bare Ru(0001) versus amorphous Ta2O5 with 4.7 OH per nm², initial uptake of bis(ethylcyclopentadienyl)ruthenium after the inhibitor 3-hexyne (100 Pa; a full layer wherever it stays), precursor at 10 Pa | transition-state theory on r2SCAN+rVV10 (no better than guessing on published processes) (remark: this method missed its lab check on sticking probabilities; first steps on ideal surfaces, not a film's selectivity; one patch of a glass that a learned potential made; the slab has a lower form; this approach missed its lab check on selectivity; uptake on Ru(0001) is rough) | log10 of the ratio of the uptake rate on Ru(0001) to that on Ta₂O₅ at 250 °C -6.0 | log10 of the ratio of the uptake rate on Ru(0001) to that on Ta₂O₅ at 350 °C -5.0